A Si atom (bonded to 2 O at 1.63 to 1.70 Å and 2 N at 1.64 to 1.76 Å; bonded to the added N; 2.1 Å into the amorphous SiO2 from the electrode's outer plane) at N on O's site (1.9 Å into the amorphous SiO2 from the electrode's outer plane) in a stack of TiN(001)/a-SiO$_2$/TiN(001) (+1.7 O/nm²) was studied in LAK ΔSCF on r2SCAN geometries (remark: atoms' shifts narrowly missed their lab check; one small model of the interface; the oxide's binding energies are probably too high), where its Si 2p BE (vs. E$_F$, calibrated to one measured line) equals 102.35 eV.